[PBEsol] wolframite-type GaNbO4(010), 5.6-Å-thick slab (remark: doubtful: the cells may differ in a second way, such as a distortion that only some of them made, so their differences needn't come from the stated change): E_vac − E_VBM = 7.50 eV
[r2SCAN] Ba3ScPb2O9 [P-3m1, #164], antimony-on-lead substitution, 1 of 4 replaced: unit-cell edge length a = 5.946 Å, unit-cell parameter c = 7.312 Å, mean distance between the dopant and its 6 nearest neighbours = 1.999 Å, change in cell volume per atom = -2.475 %